Simulation summary

Q: What does DFT (PBE) give for ZrTiO4 (space group I41/a, #88) (remark: doubtful: it includes the strain energy of another functional's geometry)?
A: The mixing enthalpy with respect to P42/nmc ZrO2 and P42/nmc TiO2 is -61.69 meV per atom.